Compound & Symmetry & System & Method & Calculated band gap [eV] \\
\hline
BTe$_3$O$_3$F$_{15}$ & No. 176 & -3% biaxial strain in the (0001) plane & GW (G0W0 from r2SCAN) & 9.07 \\